[DFT-PBEsol] tetragonal SrCoRuGe2 (space group I-4m2): near-Fermi-level density of states (DOS, window half-width ≈ 0.2 eV) = 0.516 states/eV per atom, G_VRH = 58.10 GPa, polycrystalline Young's modulus (Hill) = 143.8 GPa, C11 = 179.7 GPa, C12 = 69.72 GPa, C13 = 58.33 GPa
[DFT-PBEsol] orthorhombic Ti2VMoN2 (space group Imm2), uniaxial strain ∥ [001]: -1%: near-Fermi-level density of states (DOS, window half-width ≈ 0.2 eV) = 0.744 states/eV per atom, strain energy per atom = 0.761 meV per atom, stress along the uniaxial loading direction (positive for tension) = -2.076 GPa
[HISS+SOC] hexagonal Ru5Cu (space group P-6m2): near-Fermi-level density of states (DOS, window half-width ≈ 0.2 eV) = 0.663 states/eV per atom
[rVV10] Ge2Sc2Se5 (space group R3m): near-Fermi-level density of states (DOS, window half-width ≈ 0.2 eV) = 0.209 states/eV per atom, G_VRH = 18.31 GPa, polycrystalline Young's modulus (Hill) = 46.53 GPa, C11 = 83.81 GPa, C12 = 25.92 GPa, C13 = 17.73 GPa
[DFT-PBEsol] tetragonal ScTiPt2 (space group P4/mmm): near-Fermi-level density of states (DOS, window half-width ≈ 0.2 eV) = 1.027 states/eV per atom, Fermi velocity averaged over the Fermi surface = 3.601 10⁵ m/s, ħω_p (directional average) = 5.215 eV, Drude ħω_p (ab-plane component) = 6.023 eV, Drude plasma energy ħω_p along the c axis = 3.006 eV, ρ × λ (directional average) = 8.193 10⁻¹⁶ Ω m²
[r2SCAN+rVV10] Hf3GeC (space group Cmcm): near-Fermi-level density of states (DOS, window half-width ≈ 0.2 eV) = 0.445 states/eV per atom
[DFT-HSE06] tetragonal LaAg2Al2 (space group I4/mmm), +0.75% (110) biaxial strain: near-Fermi-level density of states (DOS, window half-width ≈ 0.2 eV) = 0.458 states/eV per atom, strain energy per atom = 0.945 meV per atom, mean in-plane normal stress in the tension-positive convention = 0.868 GPa
[r2SCAN+SOC] monoclinic W2Ta3 (space group C2/m), lattice fixed to that of Nb2Ta3: near-Fermi-level density of states (DOS, window half-width ≈ 0.2 eV) = 0.909 states/eV per atom
[DFT (LDA)] orthorhombic Sc2Co2MnFeGe4 (space group C222) (remark: not the ground state): near-Fermi-level density of states (DOS, window half-width ≈ 0.2 eV) = 0.790 states/eV per atom, spin polarisation near the Fermi level = -30.93 %, max. atomic spin moment m_s = 1.478 μ_B
[HISS+SOC] HfTa3CN3 (space group P3m1): near-Fermi-level density of states (DOS, window half-width ≈ 0.2 eV) = 0.285 states/eV per atom
[DFT-r2SCAN] rhombohedral PdF3 (space group R-3c), +3.6% shear deformation between [1-100] and [11-20]: near-Fermi-level density of states (DOS, window half-width ≈ 0.2 eV) = 0.556 states/eV per atom, strain energy per atom = 0.841 meV per atom, stress in shear = 0.574 GPa
[mBEEF] tetragonal Zr2RuIn (space group P4/mmm), lattice fixed to that of Zr2FeIn (remark: doubtful: it relaxed to a cell whose proportions differ from the given one's by over 8%): near-Fermi-level density of states (DOS, window half-width ≈ 0.2 eV) = 0.920 states/eV per atom, Fermi velocity averaged over the Fermi surface = 2.836 10⁵ m/s
[DFT (LDA)] tetragonal MnZnGa (space group P4/nmm): near-Fermi-level density of states (DOS, window half-width ≈ 0.2 eV) = 0.692 states/eV per atom, spin polarisation near the Fermi level = -33.90 %, max. atomic spin moment m_s = 2.418 μ_B
[LAK] tetragonal CaAlYZn (space group P4mm): near-Fermi-level density of states (DOS, window half-width ≈ 0.2 eV) = 0.483 states/eV per atom, Fermi velocity averaged over the Fermi surface = 4.670 10⁵ m/s
[DFT-r2SCAN] Ta3Au (space group P4/mmm): near-Fermi-level density of states (DOS, window half-width ≈ 0.2 eV) = 0.863 states/eV per atom, Fermi velocity averaged over the Fermi surface = 3.769 10⁵ m/s, ħω_p (directional average) = 4.895 eV, Drude ħω_p (ab-plane component) = 4.832 eV, Drude plasma energy ħω_p along the c axis = 5.019 eV, ρ × λ (directional average) = 9.552 10⁻¹⁶ Ω m²
[DFT-PBEsol] cubic La2AuGe (space group Fm-3m): near-Fermi-level density of states (DOS, window half-width ≈ 0.2 eV) = 1.189 states/eV per atom, Fermi velocity averaged over the Fermi surface = 2.493 10⁵ m/s, G_VRH = 13.41 GPa, polycrystalline Young's modulus (Hill) = 37.81 GPa, C11 = 85.37 GPa, C12 = 61.60 GPa
[rev-vdW-DF2] rhombohedral Ca2AuB (space group R3m): near-Fermi-level density of states (DOS, window half-width ≈ 0.2 eV) = 0.714 states/eV per atom, Fermi velocity averaged over the Fermi surface = 3.615 10⁵ m/s
[r2SCAN+SOC] La2Y2PSbBi2 (space group P2/m), +2.4% biaxial strain in the (100) plane, other dimensions held: near-Fermi-level density of states (DOS, window half-width ≈ 0.2 eV) = 0.140 states/eV per atom
[rVV10] monoclinic BiIn2SbTe6 (space group Cm): near-Fermi-level density of states (DOS, window half-width ≈ 0.2 eV) = 0.179 states/eV per atom
[DFT-HSE06] hexagonal Tm2In (space group P6_3/mmc), at 3 GPa (remark: doubtful: the cells may be in different spin or electronic states, so their differences needn't come from the stated change): near-Fermi-level density of states (DOS, window half-width ≈ 0.2 eV) = 0.365 states/eV per atom, spin polarisation near the Fermi level = -53.52 %, max. atomic spin moment m_s = 1.988 μ_B
[DFT-PBEsol] TiRhPtIn (space group I-4m2), on the lattice of ScRhPtIn: near-Fermi-level density of states (DOS, window half-width ≈ 0.2 eV) = 0.843 states/eV per atom, Fermi velocity averaged over the Fermi surface = 1.981 10⁵ m/s, ħω_p (directional average) = 2.352 eV, Drude plasma energy ħω_p along the c axis = 3.214 eV, ρ × λ (directional average) = 26.19 10⁻¹⁶ Ω m², (ρλ)_c = 17.09 10⁻¹⁶ Ω m²
[SCAN] monoclinic HfPdSi (space group C2/m): near-Fermi-level density of states (DOS, window half-width ≈ 0.2 eV) = 0.357 states/eV per atom
[MN12-L] orthorhombic WAl2 (space group Cmcm), at 3 GPa: near-Fermi-level density of states (DOS, window half-width ≈ 0.2 eV) = 0.239 states/eV per atom
[MS-PBEl] tetragonal Cs2ZnF5 (space group P4/mmm), (001) plane strained biaxially by +2%, remaining dimensions unchanged (remark: doubtful: the average over energy may be far from the value at the Fermi level itself, and can even change the other way): near-Fermi-level density of states (DOS, window half-width ≈ 0.2 eV) = 0.897 states/eV per atom